DFT-r2SCAN gives an O atom (bonded to 2 In, 1 Ga and 1 Zn; 3.38 Å from the defect) at an O vacancy (charge 0; the missing O was bonded to 3 In; nearest metals In at 1.7 Å, In at 2.1 Å, In at 2.4 Å, Ga at 2.9 Å and Ga at 3.5 Å) in amorphous InGaZnO4 quenched at 3 K/ps (remark: not checked against measurements; a learned potential made the glass; with the core hole its sign may differ) an initial-state O 1s binding-energy shift (relative to its element's mean in the defect-free film) of 0.37 eV and an initial-state O 1s binding-energy shift (relative to the same atom without the defect) of 0.19 eV.